Simulation summary

Calculations on initially bare Ru(0001), after adsorbing 1.3 S per nm² (0.76 nm² cell) with r²SCAN+rVV10 (remark: this method missed its lab check on level shifts) yield a work function of 5.13 eV and a change in surface work function compared with the surface before modification of 0.05 eV. With PBEsol on rescaled r²SCAN geometries, we obtain for a free-standing 0.71 nm thick (100) film of CoSi2 [Fm-3m] (5 atomic layers, both faces Si-terminated, with 7.1 N atoms/nm² adsorbed in an ordered layer on the top face) (remark: this method missed its lab check on elements' work functions) a (Φ_top + Φ_bottom)/2 of 4.87 eV. With rev-vdW-DF2, we obtain for EtCp/Rh(211) (supercell area of 1.07 nm²) a work function at a coverage of 3.7 per nm² of 3.60 eV and a layer-averaged Bader charge of the adsorbates at a surface density of 3.7 nm⁻² of -0.27 e. Calculations on Pt on W(110) in pseudomorphic registry (1-ML overlayer) with r²SCAN+rVV10 yield a work function Φ of 4.83 eV, a shortest distance between the first layer and substrate W atoms of 2.68 Å, a Bader charge per atom in the first layer of -0.48 e, an unsigned Hirshfeld spin moment per atom in the outermost layer of 0.00 Bohr magnetons and a d-band center of the top layer relative to the Fermi level of -2.98 eV. With RPBE on rescaled r²SCAN geometries, we obtain for a free-standing (100) slab, 1.46 nm thick, of PtAl [P2_13] (12 atomic planes, top and bottom Al/Pt-terminated and truncated 0.92 Å above the next Al/Pt plane) (remark: this method missed its lab check on elements' work functions) a work function of 4.35 eV. With RPBE on rescaled r²SCAN geometries, we obtain for a free-standing (101) slab, 3 nm thick, of CuAl2 [I4/mcm] (48 atomic layers, Al termination top and bottom, bulk-truncated d12(Al–Cu) = 0.34 Å) (remark: this method missed its lab check on elements' work functions) a work function of 4.42 eV. Calculations on Au on Nb(100) in pseudomorphic registry (3 atomic layers thick) with r²SCAN+rVV10 yield a work function Φ of 5.17 eV, a shortest distance between the first layer and substrate Nb atoms of 2.80 Å, a Bader charge per atom in the first layer of -0.65 e, an unsigned Hirshfeld spin moment per atom in the outermost layer of 0.00 Bohr magnetons and a d-band center of the top layer relative to the Fermi level of -3.30 eV. With r²SCAN+rVV10, we obtain for Co on Au(110) in pseudomorphic registry (1-ML overlayer) (remark: includes a change of the substrate itself; a form with a torn or sheared substrate is lower) a work function Φ of 4.34 eV, a shortest distance between the first layer and substrate Au atoms of 2.56 Å, a Bader charge per atom in the first layer of 0.48 e, an unsigned Hirshfeld spin moment per atom in the outermost layer of 2.09 Bohr magnetons and a d-band center of the top layer relative to the Fermi level of -1.34 eV.